At the r2SCAN level, NiPd3Cu4 in Im-3m shows an E_form of 0.0 eV/atom.
According to r2SCAN+U, Co4Fe8O30P3V3 in C2, monoclinic has a shear elastic modulus of 54 GPa and a Young's modulus of elasticity of 143 GPa.
According to r2SCAN, Al7Cu10Se20Ti2Zn in I-4, tetragonal (remark: the magnetic order is undecided) has a magnetic moment per atom of 0.0 Bohr magnetons per atom.
At the a study of an altermagnet's splitting in HSE06 (with r2SCAN+U's k-mesh correction) level, beta-Fe2O5P (remark: from a coarse k-mesh) shows a mean AM spin splitting at the HSE06 level of 0.296 eV.
At the r2SCAN level, the (01-18) facet of GaO2Sn in R-3m, rhombohedral shows a surface energy γ of 0.4 J m-2.
According to r2SCAN, Be8CoPd7 in Pm-3m, cubic has an average volume per atom of 11 A^3/atom.
According to r2SCAN, Au3LaO6 in P2_1/c, monoclinic has a magnetic moment per atom of 0.0 Bohr magnetons per atom.
According to r2SCAN, Mn2CrTeS2 in Ibam has an average volume per atom of 23 A^3/atom.
According to r2SCAN, BIn2 in Cmcm, orthorhombic has an E_form of 0.2 eV/atom.
According to r2SCAN, AlGe3La in R-3m, rhombohedral has an E_form of -0.4 eV/atom.
According to r2SCAN, C2Co3Cr6NiSi2 in Pmm2, orthorhombic has an E_form of 0.0 eV/atom.
At the r2SCAN level, NiSb2Sn in Immm, orthorhombic shows a D_calc of 7.32 g/cm3, a formation energy ΔEcp relative to the most competing phases of 39 meV atom⁻¹, a cohesion energy of 3.36 eV/atom and a N(EF) of 0.36 per eV per atom.